Calculated properties

## SrCaHf3O8 (space group Cm, no. 8)
SOGGA results
remark: doubtful
directionally averaged hole effective mass (harmonic mean): 2.333 m₀

## Cd3Zn2Se2Te3 (space group Imm2, no. 44)
r2SCAN+D3(BJ)-ATM+SOC results
directionally averaged hole effective mass (harmonic mean): 0.190 m₀

## Pb3ZnSe3Te (space group R3m)
DFT-r2SCAN results
directionally averaged hole effective mass (harmonic mean): 0.653 m₀

## Cs2MgGeCl6 (space group Fm-3m, no. 225)
DFT-r2SCAN results
directionally averaged hole effective mass (harmonic mean): 1.385 m₀

## MgBe2Zn2Te5 (space group R3m, no. 160)
DFT-PBEsol results
directionally averaged hole effective mass (harmonic mean): 0.271 m₀
Voigt–Reuss–Hill shear modulus: 22.99 GPa
aggregate Young's modulus Y (VRH): 59.76 GPa
elastic modulus C11: 83.98 GPa
elastic modulus C12: 31.29 GPa

## LuScCu2O4 (space group P-3m1, no. 164)
DFT-r2SCAN results
remark: doubtful: two programs disagree under PBEsol
directionally averaged hole effective mass (harmonic mean): 4.910 m₀

## Sr2PdSe (space group R-3m, no. 166)
DFT-r2SCAN results
remark: doubtful
directionally averaged hole effective mass (harmonic mean): 0.305 m₀

## LuWN3 (space group P21/m, no. 11)
DFT-r2SCAN results
directionally averaged hole effective mass (harmonic mean): 0.731 m₀
Voigt–Reuss–Hill shear modulus: 46.77 GPa
aggregate Young's modulus Y (VRH): 119.2 GPa
Poisson's ratio (Hill): 0.274
polycrystalline longitudinal sound velocity: 4.075 km s⁻¹

## RbAgTe (space group P4/nmm, no. 129)
DFT-PBEsol results
remark: doubtful
directionally averaged hole effective mass (harmonic mean): 0.546 m₀

## La2Al2TeSe3 (space group Pm)
DFT-r2SCAN results
directionally averaged hole effective mass (harmonic mean): 0.326 m₀

## MgZn4S4Se (space group R3m, no. 160)
DFT-PBEsol results
directionally averaged hole effective mass (harmonic mean): 0.566 m₀
Voigt–Reuss–Hill shear modulus: 27.91 GPa
aggregate Young's modulus Y (VRH): 73.93 GPa
elastic modulus C11: 111.5 GPa
elastic modulus C12: 53.38 GPa

## CsLiZnTe2 (space group I-4m2)
rSCAN results
directionally averaged hole effective mass (harmonic mean): 0.496 m₀

## B6NP5 (space group P3m1)
DFT-r2SCAN results
directionally averaged hole effective mass (harmonic mean): 0.336 m₀

## LiTaIrGa (space group F-43m, no. 216)
DFT-PBEsol results
directionally averaged hole effective mass (harmonic mean): 0.294 m₀
Voigt–Reuss–Hill shear modulus: 92.61 GPa
aggregate Young's modulus Y (VRH): 239.9 GPa
elastic modulus C11: 262.4 GPa
elastic modulus C12: 161.4 GPa

## Ba3As5PN8O6 (space group P1, no. 1)
DFT-r2SCAN results
directionally averaged hole effective mass (harmonic mean): 1.984 m₀
highest zone-center phonon frequency of the computed cell: 1089 cm^-1
mixing energy relative to Ba3P6N8O6 and Ba3As6N8O6 in the P-3 structure: 0.488 meV atom⁻¹

## CsIF (space group I4/mmm)
DFT-PBEsol results
directionally averaged hole effective mass (harmonic mean): 1.448 m₀
Voigt–Reuss–Hill shear modulus: 6.81 GPa
aggregate Young's modulus Y (VRH): 18.19 GPa
elastic modulus C11: 23.35 GPa
elastic modulus C12: 9.38 GPa